When a (1 0 0)-oriented surface of Ga4AlP4As (I-4m2, no. 119) (7.8 Å film) is calculated with PBEsol, the surface energy is 0.85 J m⁻².
When a (1 0 1)-oriented surface of Na2PdH4 (I4/mmm, no. 139) (12.3 Å film) is calculated with MACE-MPA-0 (machine-learned potential), the surface energy is 0.28 J m⁻².
When a (1 1 0)-oriented surface of Pt3Cu (P4/mmm, no. 123) (9.7 Å film) is calculated with PET-OMAD-S (machine-learned potential), the surface energy is 2.09 J m⁻².
When the (110) surface of Rb2Te5 (C2/m) (13.5 Å film) is calculated with rMS-RPBEl (remark: doubtful: it includes the strain energy of another functional's geometry), the surface energy is 0.05 J m⁻².
When a (0 1 0)-oriented surface of Ca2AgCu2 (C2/c, no. 15) (8.4 Å film) is calculated with PET-MAD-S 1.6 (machine-learned potential), the surface energy is 0.86 J m⁻².
We ran PBEsol on the (001) surface of Ta2RuPt (C2/m) (9.7 Å film) and found that its surface energy is 2.48 J m⁻².
We ran HSE06 on a (0 0 1)-oriented surface of Ba2MgO3 (C2/c, no. 15) (6.2 Å film) and found that its surface energy is 0.72 J m⁻².
When a (0 1 0)-oriented surface of Cu2SiTe3 (Cc, no. 9) (18.7 Å film) is calculated with HSE06 (remark: doubtful: it includes the strain energy of another functional's geometry), the surface energy is 0.47 J m⁻².
We ran PET-MAD-S 1.6 (machine-learned potential) on a (0 0 1)-oriented surface of Ca3TaN3 (Cmcm, no. 63) (5.1 Å film) and found that its surface energy is 0.83 J m⁻².
When the (001) surface of ScSe2 (C2/m) (20.9 Å film) is calculated with PBEsol, the surface energy is 0.40 J m⁻².
When a (1 1 0)-oriented surface of MgNbCo2 (Fm-3m, no. 225) (6.3 Å film) is calculated with HISS (remark: doubtful: it includes the strain energy of another functional's geometry), the surface energy is 1.77 J m⁻².
We ran r2SCAN on a (1 1 0)-oriented surface of Ti2CoPd (P4/mmm, no. 123) (9.9 Å film) (remark: doubtful) and found that its surface energy is 1.93 J m⁻².
When a (0 1 0)-oriented surface of TaRhP (Pnma, no. 62) (5.6 Å film) is calculated with PBEsol, the surface energy is 2.47 J m⁻².
We ran PBEsol on a (1 0 1)-oriented surface of CoNi5 (P4/mmm, no. 123) (7.1 Å film) and found that its surface energy is 2.73 J m⁻².
When a (10-10)-oriented surface of D019 TiCo3 (P6_3/mmc, no. 194) (8.7 Å film) is calculated with r2SCAN (remark: doubtful), the surface energy is 2.28 J m⁻².
When the (100) surface of PdAl3 (Pnma) (16.8 Å film) is calculated with PBEsol, the surface energy is 1.61 J m⁻².
When a (11-20)-oriented surface of Ag2Cu5 (R-3m, no. 166) (5.3 Å film) is calculated with r²SCAN+D3(BJ)-ATM, the surface energy is 1.57 J m⁻².
When a (0 0 1)-oriented surface of Hf2NiC (Cmcm, no. 63) (10.1 Å film) is calculated with r2SCAN, the surface energy is 2.65 J m⁻².
We ran PBEsol on a (1 0 0)-oriented surface of AgCu2Al2 (P4/mbm, no. 127) (3.6 Å film) and found that its surface energy is 1.24 J m⁻².
When a (1 0 0)-oriented surface of Ba2Y2Bi2S (I4/mmm, no. 139) (10.3 Å film) is calculated with r2SCAN, the surface energy is 0.59 J m⁻².
When a (1 0 0)-oriented surface of Ni2InSn2 (Pmmn, no. 59) (6.6 Å film) is calculated with HSE06 (remark: doubtful: it includes the strain energy of another functional's geometry), the surface energy is 0.84 J m⁻².
We ran EAM (force field) on the (100) surface of TaMo10 (C2/m) (5.6 Å film) and found that its surface energy is 2.57 J m⁻².
When a (11-20)-oriented surface of CsTlZn2Sb2 (P-3m1, no. 164) (6.8 Å film) is calculated with r²SCAN+SOC (remark: doubtful: it includes the strain energy of another functional's geometry), the surface energy is 0.37 J m⁻².
When a (10-10)-oriented surface of Ir2B3 (P6_3/mmc, no. 194) (5.4 Å film) is calculated with r2SCAN, the surface energy is 1.67 J m⁻².
We ran r2SCAN on a (0 0 1)-oriented surface of Ru2Rh3Pt4 (C2/m, no. 12) (11.6 Å film) and found that its surface energy is 2.06 J m⁻².
When the (010) surface of RhPd5 (Cmmm) (11.6 Å film) is calculated with SG4 (remark: doubtful: it includes the strain energy of another functional's geometry), the surface energy is 1.90 J m⁻².
When a (1 0 0)-oriented surface of CaCuAl (Pnma, no. 62) (10.5 Å film) is calculated with r²SCAN+D3(BJ)-ATM, the surface energy is 1.31 J m⁻².
When a (1 1 0)-oriented surface of V2Pd3 (I4/mmm, no. 139) (7.6 Å film) is calculated with r²SCAN+D3(BJ)-ATM (remark: doubtful: it includes the strain energy of another functional's geometry), the surface energy is 2.29 J m⁻².
When the (100) surface of ZnAl (P4/nmm) (12.7 Å film) is calculated with HSE06 (remark: doubtful: it includes the strain energy of another functional's geometry), the surface energy is 0.95 J m⁻².
When the (100) surface of Au3InSb2 (I4/mmm) (4.0 Å film) is calculated with r²SCAN+SOC (remark: doubtful: it includes the strain energy of another functional's geometry), the surface energy is 0.45 J m⁻².
We ran r2SCAN on a (0 1 0)-oriented surface of Ta5Cr (Cmmm, no. 65) (13.6 Å film) and found that its surface energy is 2.54 J m⁻².
When the (11-20) surface of CdHgS2 (R3m) (8.3 Å film) is calculated with Stillinger-Weber (force field), the surface energy is 0.79 J m⁻².